{"formula": "strontium tin oxide (Sr4Sn4O11)", "sg": "Pm", "xc": "DFT (r2SCAN)", "compression modulus [GPa]": 131}
{"formula": "hafnium zirconium sulfide (HfZr2S6)", "sg": "C2/m", "xc": "r²SCAN+rVV10", "compression modulus [GPa]": 38}
{"formula": "cobalt aluminum boride (Co3Al2B2)", "sg": "Cmmm", "xc": "DFT (r2SCAN)", "compression modulus [GPa]": 206}
{"formula": "strontium palladium gallium nitride (Sr2PdGaN)", "sg": "P2_1/m", "xc": "DFT (r2SCAN)", "compression modulus [GPa]": 48}
{"formula": "SrGe(AsO4)2", "sg": "C2/m", "xc": "DFT (r2SCAN)", "compression modulus [GPa]": 74}
{"formula": "Ca2CuIn", "sg": "P4/mmm", "xc": "DFT (r2SCAN)", "compression modulus [GPa]": 40}
{"formula": "intermetallic MnAgAu2", "sg": "P4/mmm", "xc": "DFT (r2SCAN)", "compression modulus [GPa]": 120}
{"formula": "CaVSbO6", "sg": "P-31c", "xc": "DFT (r2SCAN)", "compression modulus [GPa]": 113}
{"formula": "iron aluminum silicide (Fe4AlSi3)", "sg": "P4/mmm", "xc": "DFT (r2SCAN)", "compression modulus [GPa]": 260}
{"formula": "intermetallic LaMg11Zn", "sg": "C2/m", "xc": "DFT (r2SCAN)", "compression modulus [GPa]": 42}
{"formula": "LaY5Se6", "sg": "C2/m", "xc": "DFT (r2SCAN)", "compression modulus [GPa]": 82}
{"formula": "manganese indium tantalum oxide (Mn2InTaO6)", "sg": "R3", "xc": "r²SCAN+U", "compression modulus [GPa]": 176}
{"formula": "C12H10N2O7S2Zn2", "sg": "P-1", "xc": "r²SCAN+rVV10", "compression modulus [GPa]": 22}
{"formula": "LaPtSbO6", "sg": "P312", "xc": "DFT (r2SCAN)", "compression modulus [GPa]": 150}
{"formula": "BaAg2SnSe2S2", "sg": "C2", "xc": "r²SCAN+rVV10", "compression modulus [GPa]": 39}
{"formula": "delta-Sb2Te", "xc": "r²SCAN+rVV10", "compression modulus [GPa]": 36}